Computed values

LDA predicts that Zn3Mo2O9 (#11) (remark: doubtful: it includes the strain energy of another functional's geometry) has an E_form of -2.04 eV atom⁻¹.
MS0 predicts that Au4In3Sb (Pmm2) has an E_form of -0.25 eV atom⁻¹.
r²SCAN gives Mg2ZnCdS4 (Cm) an E_form of -1.26 eV atom⁻¹.
LDA predicts that Au2CuIn (I4/mmm) (remark: doubtful: it includes the strain energy of another functional's geometry) has an E_form of -0.08 eV atom⁻¹.
PET-MAD-S 1.6 (machine-learned potential) gives RbTlIn2Cl4 (#10) an E_form of -1.31 eV atom⁻¹.
SevenNet-0 (machine-learned potential) predicts that BeCu2I4 (#121) has an E_form of -0.46 eV atom⁻¹.
PET-OMat-S (machine-learned potential) gives Ba2AgZn3Sb4 (#115) an E_form of -0.48 eV atom⁻¹.
HSE06 gives Y2Ag2Ga3 (#12) an E_form of -0.50 eV atom⁻¹.
r²SCAN predicts that Zr4PtCu (P4/mmm) has an E_form of -0.45 eV atom⁻¹.
MACE-MPA-0 (machine-learned potential) predicts that In4AlP4Sb (Cm) has an E_form of -0.22 eV atom⁻¹.
MS0 predicts that MgIn2P2 (#194) (remark: doubtful: it includes the strain energy of another functional's geometry) has an E_form of -0.29 eV atom⁻¹.
SevenNet-l3i5 (machine-learned potential) gives ordered Ba0.5Sr0.25Ca0.25 (#160) an E_form of 0.01 eV atom⁻¹.
r²SCAN gives Mo4CoGaSe5S3 (#8) an E_form of -0.62 eV atom⁻¹.
r²SCAN predicts that Ca2Co3O5 (Cmmm) has an E_form of -1.88 eV atom⁻¹.
BEEF-vdW gives Ta2Al3 (#43) (remark: doubtful: it includes the strain energy of another functional's geometry) an E_form of -0.21 eV atom⁻¹. Experimentally, Ta2Al3 (phase not stated) has a formation enthalpy of -94.6 kJ/mol (298 K, Knudsen effusion mass spectrometry).
LDA predicts that Zr6C3O2 (#12) (remark: doubtful: it includes the strain energy of another functional's geometry) has an E_form of -1.75 eV atom⁻¹.